First-principles data

GaEt3 adsorbed on hydroxylated bixbyite Y2O3(111), with 3.1 bridging OH per nm², coverage 0.52 per nm², intact / r2SCAN+rVV10 / shortest bond from adsorbate C to surface Y 2.99 Å / shortest bond from adsorbate H to surface Y 2.40 Å / shortest bond from adsorbate Ga to surface O 1.95 Å / largest change in Ga-C bond length on adsorption 0.104 Å